Calculated properties

orthorhombic WNiIr (space group No. 44) by r2SCAN -> N_5d(EF) of W in states/(eV·W atom) 0.60, N_3d(EF) of Ni in states/(eV·Ni atom) 0.68, N_5d(EF) of Ir in states/(eV·Ir atom) 0.39